sulvanite-type TaCu3Se4
functional: r²SCAN+rVV10
atomic volume: 22.1 A^3/atom

tetragonal BaCaO4C4N4 [I-4, No. 82]
functional: r²SCAN
theoretical density: 2.40 g cm⁻³
cohesive energy: 5.82 eV per atom

trigonal Zn4Cu [P3m1, No. 156]
functional: r²SCAN
atomic volume: 13.4 A^3/atom

ZrVP [Pnma]
functional: r²SCAN+rVV10
net spin moment: 0.00 μ_B/atom

tetragonal Pt2Ti [I4/mmm, No. 139], (001)-oriented surface
functional: r²SCAN
electron work function: 4.91 eV

negatively charged NV center in diamond at a strain of (+2%, +0.6%, 0%)
functional: PBE (216 sites)
D_ZFS: 2102 MHz
dipolar coupling constant b for ¹³C on site C1: 26.4 MHz

cubic Bi2Pd3S2 [I213, No. 199], (110)-oriented surface
functional: r²SCAN
surface formation energy: 0.59 J/m^2

monoclinic TiInSBr5 [P2/m, No. 10]
functional: HSE
calculated energy gap: 2.64 eV

Cu2O doped to 10^18 cm⁻³ with lithium, grown at 600 °C in 10^−1 bar of hydrogen with the anion chemical potential a fraction 0 of the way from the anion-poor to the anion-rich limit, and subsequently annealed at 400 °C
functional: HSE06 defect energies with PBEsol corrections
remark: hydrogen from H2 or its compound with the anion, whichever gives it the lower chemical potential; an upper limit
common logarithm of the compensating charge per cubic centimetre: 12

monoclinic HgPb2O2Cl2 [C2/m, No. 12]
functional: HSE06+D3
enthalpy of formation: -1.05 eV per atom

trigonal TiInAsO6 [P-31c, No. 163]
functional: r²SCAN
enthalpy of formation: -2.14 eV per atom

NbPtAu [P4mm]
functional: r²SCAN
atomic volume: 16.6 A^3/atom

trigonal W2HfO8 [P-3m1, No. 164]
functional: rev-vdW-DF2
theoretical density: 6.19 g cm⁻³
formation energy with respect to competing phases: 60 meV/atom

trigonal FeGdBr [P-3m1, No. 164]
functional: r²SCAN+rVV10
enthalpy of formation: -0.94 eV per atom

monoclinic BeCN2 [P21/c, No. 14]
functional: HSE
calculated min. direct gap: 3.05 eV

675 °C-annealed WS2 with a MoS2 content of 5% and tantalum doping of 10^20.6 cm⁻³ (growth conditions: 1100 °C, anion share 0.7, 10^−4 bar hydrogen)
functional: HSE06 with charged-cell correction
remark: hydrogen from H2 or its compound with the anion, whichever gives it the lower chemical potential
acceptor depth: 0.188 eV

trigonal K5NaI6O18 [P3, No. 143], without spin polarization
functional: r²SCAN
theoretical density: 4.00 g cm⁻³
cohesive energy: 3.12 eV per atom

Ge, doped with 10^20.28 cm⁻³ Ga, grown at 840 °C
functional: r²SCAN
remark: an upper limit
common logarithm of the compensating charge per cubic centimetre: 12

monoclinic Sm2O3, H_i defect
functional: r²SCAN
remark: 4f moments left out
binding energy of a single interstitial H atom: -2.23 eV
volume occupied by a single inserted H atom: 3.9 Å^3
Δμ_tot of the cell upon incorporation of a single H atom: 0.00 Bohr magnetons

orthorhombic NiAcGe2 [Cmcm, No. 63], (130)-oriented surface, without spin polarization
functional: r²SCAN
surface formation energy: 0.87 J/m^2

Si: the Si(001) surface with 1 C, 2 O and 3 H added, structure cddf4f
functional: r²SCAN
relative energy (starting structure = 0): -0.36 eV

Heusler SnNi2Li
functional: r²SCAN+rVV10
theoretical density: 7.78 g cm⁻³
formation energy with respect to competing phases: 21 meV/atom
cohesive energy: 3.96 eV per atom
DOS(E_F): 0.57 per eV per atom

0.66-micrometre layer of Al3InP4 containing 1 × 10¹⁵ dopant atoms per cubic centimetre
functional: band-to-band tunnelling in the simulated diode, from HSE06-matched PBE bands
remark: an upper limit
log₁₀ tunnelling current density at breakdown: -20 A/cm²

cubic Ir4K3As4 [I-43m, No. 217]
functional: r²SCAN+rVV10
atomic volume: 20.4 A^3/atom